According to r2SCAN+rVV10, a top Zr atom (originally bonded to 6 F; already out on the surface, 6.4 Å from its lattice site) carrying 4 CH3COO (the surface has 4 F fewer) on ZrO2(-111) (monoclinic, fluorinated surface, 18.0 F/nm²) (in a rebuilt form of the surface, 1.33 nm² cell) (remark: includes a rearrangement of the surface; the surface has many rebuilt forms, and lower ones may exist; the surface is metastable, as it has a lower form) has a Bader partial charge on the zirconium atom of 2.81 e, a total ligand charge from Bader analysis of -2.61 e, an outward displacement Δz of the zirconium atom of -0.36 Å, a minimum bond length of the Zr atom to the surface of 2.11 Å and a number of unbroken bonds between the Zr atom and the surface of 2.

According to r²SCAN, a zirconium-for-magnesium substitution (Zr_Mg) in normal spinel magnesium aluminate has a Bader charge of the Zr atom in charge state +2 of 2.61 e, a Bader charge of the Zr atom in charge state +1 of 2.13 e and a Bader charge of the Zr atom in charge state 0 of 1.59 e.

At the r2SCAN+rVV10 level, a top Zr atom (originally bonded to 6 F) carrying 4 OiPr (the surface has 4 F fewer) on β-ZrF4(100) (1.54 nm² cell) (remark: a state may be metastable) shows a Bader partial charge on the zirconium atom of 2.67 e, a total ligand charge from Bader analysis of -2.29 e, an outward displacement Δz of the zirconium atom of 1.74 Å, a minimum bond length of the Zr atom to the surface of 2.23 Å and a number of unbroken bonds between the Zr atom and the surface of 2.

At the r²SCAN level, a zirconium-for-aluminum substitution (Zr_Al) in InAl3As4 [No. 215] (an ordered alloy) shows a Bader charge of the Zr atom in charge state +1 of 1.82 e.